Relaxed structures from a DFT study of SiH3Cl adsorbed on Si-terminated tetragonal MoSi2(112) precovered with 16.9 F per nm²

They can include metastable forms and reference structures, such as a clean host or a free molecule. Learned potentials proposed many of the starting structures, and made any amorphous part.

A slab (ClF21H3Mo24Si61), relaxed in rev-vdW-DF2 with the first 48 atoms held:
110
Lattice="12.8556 0 0 -3.222 9.6417 0 0 0 27.5" pbc="T T F"
Si 3.178 3.18 6
Si 9.606 3.18 6
Si -0.039 6.394 6
Si 6.389 6.394 6
Si 3.172 9.608 6
Si 9.6 9.608 6
Si 5.609 2.397 6.673
Si 12.036 2.397 6.673
Si 2.392 5.611 6.673
Si 8.82 5.611 6.673
Si -0.825 8.825 6.673
Si 5.603 8.825 6.673
Mo 1.581 1.583 7.321
Mo 8.009 1.583 7.321
Mo 4.793 4.797 7.321
Mo 11.22 4.797 7.321
Mo 1.576 8.011 7.321
Mo 8.004 8.011 7.321
Si 3.982 0.769 7.968
Si 10.41 0.769 7.968
Si 0.765 3.983 7.968
Si 7.193 3.983 7.968
Si 3.977 7.197 7.968
Si 10.404 7.197 7.968
Si 3.196 3.199 8.641
Si 9.624 3.199 8.641
Si -0.02 6.413 8.641
Si 6.407 6.413 8.641
Si 3.191 9.627 8.641
Si 9.619 9.627 8.641
Mo 5.597 2.385 9.289
Mo 12.024 2.385 9.289
Mo 2.38 5.599 9.289
Mo 8.808 5.599 9.289
Mo -0.836 8.813 9.289
Mo 5.591 8.813 9.289
Si 1.57 1.571 9.937
Si 7.997 1.571 9.937
Si 4.781 4.785 9.937
Si 11.209 4.785 9.937
Si 1.564 7.999 9.937
Si 7.992 7.999 9.937
Si 4 0.787 10.609
Si 10.428 0.787 10.609
Si 0.784 4.001 10.609
Si 7.212 4.001 10.609
Si 3.995 7.215 10.609
Si 10.423 7.215 10.609
Mo 3.166 3.172 11.241
Mo 9.593 3.182 11.23
Mo -0.035 6.388 11.231
Mo 6.39 6.398 11.242
Mo 3.169 9.607 11.226
Mo 9.611 9.614 11.272
Si -0.822 8.755 11.909
Si 5.541 8.794 11.942
Si 5.543 2.355 12.019
Si 11.951 2.397 11.995
Si 8.799 5.542 12.024
Si 2.348 5.536 12.052
Si 1.568 1.591 12.448
Si 7.973 1.617 12.43
Si 1.625 8.006 12.431
Si 7.991 7.97 12.431
Si -1.606 4.816 12.471
Si 4.812 4.822 12.47
Mo 3.972 0.741 13.229
Mo 10.379 0.777 13.203
Mo 7.215 4.035 13.241
Mo -2.383 7.243 13.172
Mo 4.021 7.256 13.193
Mo 0.777 3.971 13.268
Si 9.351 9.322 13.795
Si -0.497 5.934 14.332
Si 5.963 6.022 14.29
Si 9.012 2.499 14.382
Si 2.676 9.012 14.391
Si 2.553 2.375 14.45
Si -0.64 8.695 14.54
Si 5.777 8.733 14.576
F 0.551 7.234 14.948
F 6.045 3.188 15.012
F 3.055 6.298 15.023
F 9.438 6.465 15.041
F 7.011 7.386 15.002
Si 5.211 1.755 15.069
F -0.387 2.957 15.078
F 10.027 4.071 15.138
Si 2.147 4.919 15.103
Si 8.593 5.033 15.055
F 6.737 0.877 15.151
Si 11.52 1.598 15.204
F 3.549 3.931 15.287
F 0.03 0.504 15.48
F -0.972 5.571 15.834
F 5.488 5.635 15.787
F 2.039 2.053 15.945
F 8.569 2.262 15.919
F 2.363 8.569 15.917
F -0.978 8.851 16.105
F 5.436 8.97 16.128
F 4.821 1.738 16.605
F 1.658 4.969 16.609
F 8.136 5.022 16.572
F 11.064 1.67 16.717
H 0.732 7.24 18.013
H 0.408 9.575 18.66
H -1.421 7.968 18.905
Si 0.053 8.163 18.957
Cl 0.699 7.715 20.87

A slab (ClF21H3Mo24Si61), relaxed in rev-vdW-DF2 with the first 48 atoms held:
110
Lattice="12.8556 0 0 -3.222 9.6417 0 0 0 27.5" pbc="T T F"
Si 3.178 3.18 6
Si 9.606 3.18 6
Si -0.039 6.394 6
Si 6.389 6.394 6
Si 3.172 9.608 6
Si 9.6 9.608 6
Si 5.609 2.397 6.673
Si 12.036 2.397 6.673
Si 2.392 5.611 6.673
Si 8.82 5.611 6.673
Si -0.825 8.825 6.673
Si 5.603 8.825 6.673
Mo 1.581 1.583 7.321
Mo 8.009 1.583 7.321
Mo 4.793 4.797 7.321
Mo 11.22 4.797 7.321
Mo 1.576 8.011 7.321
Mo 8.004 8.011 7.321
Si 3.982 0.769 7.968
Si 10.41 0.769 7.968
Si 0.765 3.983 7.968
Si 7.193 3.983 7.968
Si 3.977 7.197 7.968
Si 10.404 7.197 7.968
Si 3.196 3.199 8.641
Si 9.624 3.199 8.641
Si -0.02 6.413 8.641
Si 6.407 6.413 8.641
Si 3.191 9.627 8.641
Si 9.619 9.627 8.641
Mo 5.597 2.385 9.289
Mo 12.024 2.385 9.289
Mo 2.38 5.599 9.289
Mo 8.808 5.599 9.289
Mo -0.836 8.813 9.289
Mo 5.591 8.813 9.289
Si 1.57 1.571 9.937
Si 7.997 1.571 9.937
Si 4.781 4.785 9.937
Si 11.209 4.785 9.937
Si 1.564 7.999 9.937
Si 7.992 7.999 9.937
Si 4 0.787 10.609
Si 10.428 0.787 10.609
Si 0.784 4.001 10.609
Si 7.212 4.001 10.609
Si 3.995 7.215 10.609
Si 10.423 7.215 10.609
Mo 3.18 3.181 11.243
Mo 9.6 3.177 11.249
Mo -0.044 6.404 11.232
Mo 6.377 6.375 11.237
Mo 3.169 9.602 11.224
Mo 9.6 9.606 11.255
Si 2.323 5.621 11.892
Si 5.605 2.308 11.985
Si 12.018 2.359 12.007
Si 8.761 5.552 12.013
Si -0.869 8.793 12.002
Si 5.551 8.763 12.01
Si 8.015 1.573 12.44
Si 11.222 4.806 12.444
Si 1.581 8.043 12.445
Si 7.983 7.996 12.429
Si 1.621 1.631 12.513
Si 4.763 4.745 12.485
Mo 0.795 4.05 13.124
Mo 4.017 0.783 13.21
Mo 10.461 0.817 13.219
Mo 7.192 4.011 13.25
Mo 3.964 7.192 13.235
Mo 10.432 7.237 13.212
Si 3.153 3.136 13.814
Si -0.459 5.869 14.25
Si 9.083 9.049 14.228
Si 9.127 2.623 14.267
Si 2.631 5.407 14.486
Si 5.691 5.709 14.459
Si 2.599 8.842 14.476
Si 11.858 1.822 15.038
F -0.126 3.229 15.016
Si -1.143 8.263 15.045
F 6.162 9.514 15.004
F 2.848 0.084 15.059
Si 5.296 1.732 15.062
F 6.233 3.084 15.08
F 10.028 4.079 15.144
Si 8.524 4.996 15.067
F 9.378 6.4 15.057
F 0.366 7.382 15.107
Si 5.244 8.142 15.088
F 6.753 0.745 15.183
F 0.472 0.95 15.194
F 6.672 7.13 15.316
F 8.664 2.211 15.77
F -0.869 5.476 15.777
F 8.634 8.712 15.757
F 5.231 5.205 15.932
F 2.174 8.591 16.017
F 2.379 5.479 16.083
H 2.328 2.796 16.219
F 11.354 1.839 16.543
F 4.799 1.718 16.57
F 8.083 4.94 16.59
F -1.586 8.149 16.56
F 4.812 8.21 16.614
Si 2.094 3.031 17.687
H 0.833 3.795 17.862
H 3.273 3.711 18.274
Cl 1.863 1.168 18.538

A slab (ClF21H3Mo24Si61), relaxed in rev-vdW-DF2 with the first 48 atoms held:
110
Lattice="12.8556 0 0 -3.222 9.6417 0 0 0 27.5" pbc="T T F"
Si 3.178 3.18 6
Si 9.606 3.18 6
Si -0.039 6.394 6
Si 6.389 6.394 6
Si 3.172 9.608 6
Si 9.6 9.608 6
Si 5.609 2.397 6.673
Si 12.036 2.397 6.673
Si 2.392 5.611 6.673
Si 8.82 5.611 6.673
Si -0.825 8.825 6.673
Si 5.603 8.825 6.673
Mo 1.581 1.583 7.321
Mo 8.009 1.583 7.321
Mo 4.793 4.797 7.321
Mo 11.22 4.797 7.321
Mo 1.576 8.011 7.321
Mo 8.004 8.011 7.321
Si 3.982 0.769 7.968
Si 10.41 0.769 7.968
Si 0.765 3.983 7.968
Si 7.193 3.983 7.968
Si 3.977 7.197 7.968
Si 10.404 7.197 7.968
Si 3.196 3.199 8.641
Si 9.624 3.199 8.641
Si -0.02 6.413 8.641
Si 6.407 6.413 8.641
Si 3.191 9.627 8.641
Si 9.619 9.627 8.641
Mo 5.597 2.385 9.289
Mo 12.024 2.385 9.289
Mo 2.38 5.599 9.289
Mo 8.808 5.599 9.289
Mo -0.836 8.813 9.289
Mo 5.591 8.813 9.289
Si 1.57 1.571 9.937
Si 7.997 1.571 9.937
Si 4.781 4.785 9.937
Si 11.209 4.785 9.937
Si 1.564 7.999 9.937
Si 7.992 7.999 9.937
Si 4 0.787 10.609
Si 10.428 0.787 10.609
Si 0.784 4.001 10.609
Si 7.212 4.001 10.609
Si 3.995 7.215 10.609
Si 10.423 7.215 10.609
Mo 3.166 3.172 11.241
Mo 9.593 3.182 11.23
Mo -0.035 6.388 11.231
Mo 6.389 6.398 11.242
Mo 3.17 9.607 11.226
Mo 9.611 9.614 11.272
Si -0.822 8.755 11.911
Si 5.541 8.794 11.942
Si 5.543 2.355 12.019
Si 11.951 2.397 11.995
Si 8.799 5.542 12.024
Si 2.348 5.536 12.052
Si 1.568 1.591 12.449
Si 7.974 1.617 12.43
Si 1.625 8.005 12.431
Si 7.991 7.97 12.431
Si -1.605 4.816 12.472
Si 4.812 4.822 12.47
Mo 3.973 0.741 13.229
Mo 10.379 0.777 13.203
Mo 7.215 4.035 13.241
Mo -2.384 7.242 13.172
Mo 4.021 7.256 13.194
Mo 0.777 3.972 13.268
Si 9.351 9.322 13.794
Si -0.498 5.934 14.336
Si 5.962 6.022 14.289
Si 2.554 2.376 14.449
Si 9.012 2.499 14.382
Si 2.675 9.011 14.392
Si -0.638 8.693 14.541
Si 5.777 8.733 14.576
F 6.045 3.188 15.011
F 3.054 6.299 15.025
F 9.438 6.465 15.042
F 0.545 7.236 14.957
F 7.011 7.386 15.002
F 6.738 0.878 15.15
Si 5.212 1.755 15.067
F -0.387 2.958 15.078
F 10.026 4.069 15.137
Si 2.147 4.919 15.103
Si 8.593 5.033 15.053
Si 11.52 1.599 15.203
F 3.551 3.931 15.282
F 0.028 0.506 15.484
F -0.974 5.563 15.833
F 5.489 5.635 15.787
F 2.041 2.056 15.945
F 8.569 2.262 15.92
F 2.363 8.57 15.918
F -0.991 8.864 16.098
F 5.438 8.971 16.128
F 4.824 1.74 16.604
F 1.662 4.96 16.61
F 8.137 5.022 16.572
F 11.064 1.673 16.718
H 3.253 0.538 18.647
Cl 0.497 7.307 18.69
H -1.982 8.812 18.877
Si -0.564 8.981 19.291
H -0.469 9.079 20.77

A slab (ClF21H3Mo24Si61), relaxed in rev-vdW-DF2 with the first 48 atoms held:
110
Lattice="12.8556 0 0 -3.222 9.6417 0 0 0 27.5" pbc="T T F"
Si 3.178 3.18 6
Si 9.606 3.18 6
Si -0.039 6.394 6
Si 6.389 6.394 6
Si 3.172 9.608 6
Si 9.6 9.608 6
Si 5.609 2.397 6.673
Si 12.036 2.397 6.673
Si 2.392 5.611 6.673
Si 8.82 5.611 6.673
Si -0.825 8.825 6.673
Si 5.603 8.825 6.673
Mo 1.581 1.583 7.321
Mo 8.009 1.583 7.321
Mo 4.793 4.797 7.321
Mo 11.22 4.797 7.321
Mo 1.576 8.011 7.321
Mo 8.004 8.011 7.321
Si 3.982 0.769 7.968
Si 10.41 0.769 7.968
Si 0.765 3.983 7.968
Si 7.193 3.983 7.968
Si 3.977 7.197 7.968
Si 10.404 7.197 7.968
Si 3.196 3.199 8.641
Si 9.624 3.199 8.641
Si -0.02 6.413 8.641
Si 6.407 6.413 8.641
Si 3.191 9.627 8.641
Si 9.619 9.627 8.641
Mo 5.597 2.385 9.289
Mo 12.024 2.385 9.289
Mo 2.38 5.599 9.289
Mo 8.808 5.599 9.289
Mo -0.836 8.813 9.289
Mo 5.591 8.813 9.289
Si 1.57 1.571 9.937
Si 7.997 1.571 9.937
Si 4.781 4.785 9.937
Si 11.209 4.785 9.937
Si 1.564 7.999 9.937
Si 7.992 7.999 9.937
Si 4 0.787 10.609
Si 10.428 0.787 10.609
Si 0.784 4.001 10.609
Si 7.212 4.001 10.609
Si 3.995 7.215 10.609
Si 10.423 7.215 10.609
Mo 3.166 3.173 11.241
Mo 9.593 3.181 11.229
Mo -0.035 6.388 11.231
Mo 6.389 6.397 11.24
Mo 3.169 9.607 11.226
Mo 9.611 9.614 11.276
Si -0.823 8.755 11.912
Si 5.541 8.793 11.941
Si 5.543 2.354 12.019
Si 11.952 2.397 11.996
Si 2.349 5.538 12.05
Si 8.797 5.54 12.025
Si 1.569 1.592 12.447
Si 7.974 1.616 12.429
Si 1.624 8.006 12.43
Si 7.99 7.967 12.429
Si -1.606 4.816 12.47
Si 4.813 4.822 12.47
Mo 3.971 0.742 13.231
Mo 10.379 0.776 13.204
Mo 7.213 4.03 13.241
Mo -2.385 7.241 13.173
Mo 4.021 7.257 13.192
Mo 0.779 3.975 13.266
Si 9.347 9.317 13.8
Si -0.499 5.937 14.331
Si 5.963 6.02 14.29
Si 2.557 2.384 14.447
Si 9.008 2.491 14.387
Si 2.675 9.012 14.391
Si -0.64 8.695 14.549
Si 5.778 8.733 14.577
F 6.045 3.187 15.015
F 3.057 6.307 15.023
F 9.438 6.452 15.031
F 0.55 7.234 14.952
F 7.01 7.379 14.99
Si 5.21 1.754 15.069
F -0.386 2.992 15.062
F 10.026 4.062 15.138
Si 2.151 4.926 15.096
Si 8.591 5.024 15.052
F 6.737 0.877 15.154
Si 11.532 1.621 15.182
F 3.557 3.946 15.277
F 0.087 0.568 15.416
F -0.973 5.572 15.833
F 5.491 5.638 15.79
F 8.578 2.249 15.927
F 2.361 8.57 15.919
F 2.057 2.081 15.952
F -0.962 8.856 16.116
F 5.436 8.961 16.129
F 4.821 1.737 16.607
F 1.664 4.98 16.605
F 8.132 5.001 16.569
F 11.105 1.694 16.704
Cl 8.657 8.148 17.724
H 0.791 0.741 18.314
Si -2.76 9.066 18.917
H -1.571 8.179 18.962
H 9.503 9.235 20.268

A slab (ClF21H3Mo24Si61), relaxed in rev-vdW-DF2 with the first 48 atoms held:
110
Lattice="12.8556 0 0 -3.222 9.6417 0 0 0 27.5" pbc="T T F"
Si 3.178 3.18 6
Si 9.606 3.18 6
Si -0.039 6.394 6
Si 6.389 6.394 6
Si 3.172 9.608 6
Si 9.6 9.608 6
Si 5.609 2.397 6.673
Si 12.036 2.397 6.673
Si 2.392 5.611 6.673
Si 8.82 5.611 6.673
Si -0.825 8.825 6.673
Si 5.603 8.825 6.673
Mo 1.581 1.583 7.321
Mo 8.009 1.583 7.321
Mo 4.793 4.797 7.321
Mo 11.22 4.797 7.321
Mo 1.576 8.011 7.321
Mo 8.004 8.011 7.321
Si 3.982 0.769 7.968
Si 10.41 0.769 7.968
Si 0.765 3.983 7.968
Si 7.193 3.983 7.968
Si 3.977 7.197 7.968
Si 10.404 7.197 7.968
Si 3.196 3.199 8.641
Si 9.624 3.199 8.641
Si -0.02 6.413 8.641
Si 6.407 6.413 8.641
Si 3.191 9.627 8.641
Si 9.619 9.627 8.641
Mo 5.597 2.385 9.289
Mo 12.024 2.385 9.289
Mo 2.38 5.599 9.289
Mo 8.808 5.599 9.289
Mo -0.836 8.813 9.289
Mo 5.591 8.813 9.289
Si 1.57 1.571 9.937
Si 7.997 1.571 9.937
Si 4.781 4.785 9.937
Si 11.209 4.785 9.937
Si 1.564 7.999 9.937
Si 7.992 7.999 9.937
Si 4 0.787 10.609
Si 10.428 0.787 10.609
Si 0.784 4.001 10.609
Si 7.212 4.001 10.609
Si 3.995 7.215 10.609
Si 10.423 7.215 10.609
Mo 3.166 3.172 11.24
Mo 9.593 3.182 11.23
Mo -0.035 6.389 11.232
Mo 6.389 6.398 11.241
Mo 3.169 9.607 11.226
Mo 9.611 9.614 11.276
Si -0.823 8.755 11.912
Si 5.541 8.794 11.941
Si 5.543 2.354 12.019
Si 11.952 2.397 11.995
Si 2.35 5.537 12.049
Si 8.797 5.542 12.025
Si 1.569 1.591 12.447
Si 7.974 1.617 12.43
Si 1.624 8.006 12.431
Si 7.99 7.969 12.43
Si -1.607 4.815 12.469
Si 4.812 4.822 12.469
Mo 3.971 0.741 13.231
Mo 10.379 0.777 13.204
Mo 7.214 4.032 13.242
Mo -2.385 7.242 13.174
Mo 4.021 7.257 13.192
Mo 0.78 3.974 13.264
Si 9.346 9.318 13.802
Si -0.493 5.938 14.322
Si 5.963 6.022 14.288
Si 2.554 2.38 14.447
Si 9.011 2.494 14.385
Si 2.675 9.012 14.391
Si -0.641 8.695 14.549
Si 5.775 8.734 14.572
F 6.044 3.187 15.014
F 3.058 6.306 15.021
F 9.441 6.454 15.039
F 0.55 7.234 14.954
F 7.011 7.377 14.978
Si 5.21 1.755 15.069
F -0.381 2.984 15.059
F 10.027 4.062 15.133
Si 2.152 4.925 15.097
Si 8.591 5.027 15.054
F 6.736 0.877 15.154
Si 11.532 1.619 15.189
F 3.556 3.944 15.283
F 0.069 0.553 15.441
F -0.967 5.56 15.822
F 5.493 5.638 15.788
F 2.051 2.074 15.95
F 8.574 2.253 15.924
F 2.361 8.569 15.918
F -0.969 8.854 16.115
F 5.44 8.959 16.128
F 4.821 1.737 16.607
F 1.661 4.983 16.604
F 8.143 4.998 16.574
F 11.091 1.712 16.705
Cl 8.411 8.221 17.791
H -2.008 6.657 18.035
Si 10.152 7.713 18.812
H -1.869 8.935 18.932
H 9.746 7.211 20.149
